First-principles data

1. C2H4O2SeS in Pc, (010) surface: r2SCAN+rVV10 ionization potential (IP) 5.62 eV
2. Au<sub>2</sub>(SeO<sub>3</sub>)<sub>2</sub>(SeO<sub>4</sub>) in Cmc2<sub>1</sub>, As atom occupying a Se lattice site (AsSe): r2SCAN+rVV10, against HSE06's band edges depth of the defect's deepest level from the nearer band edge 0.93 eV, donor ionisation energy (E<sub>C</sub> − E<sub>D</sub>) 2.07 eV, acceptor CTL w.r.t. VBM 1.73 eV, classical energy barrier to non-radiative capture at the defect 0.85 eV, peak position of the acceptor luminescence band 1.26 eV
3. Na<sub>2</sub>ZrN<sub>2</sub> in P-3m1, neutral N vacancy (VN): DFT (r2SCAN) vacancy-induced change in total magnetic moment 0.58 μB
4. Tb<sub>2</sub>Ni<sub>2</sub>Sn in P4/mbm: DFT (r2SCAN) ρ 9.31 g/cm3, E<sub>hull</sub> (compound itself excluded from the hull) 22 meV per atom, density of states at the Fermi energy 0.54 per eV per atom
5. Ti<sub>4</sub>TaN<sub>4</sub> in I4/m, interstitial F atom (F<sub>i</sub>): DFT (r2SCAN) (remark: with one N atom pushed out of its site) ΔV on adding one F atom 5.4 Å^3
6. ordered Mg<sub>1.5</sub>Zn<sub>0.5</sub>Ag<sub>3</sub> in P4mm: DFT (r2SCAN) heat of formation -0.13 eV atom⁻¹
7. Sr<sub>4</sub>Al<sub>6</sub>O<sub>12</sub>Te sodalite: DFT (r2SCAN) volume per atom 18.0 A^3/atom
8. La<sub>3</sub>Re<sub>2</sub>O<sub>10</sub> in C2/m: DFT (r2SCAN) ρ 7.87 g/cm3, E<sub>hull</sub> (compound itself excluded from the hull) -24 meV per atom, cohesive energy per atom 6.54 eV atom⁻¹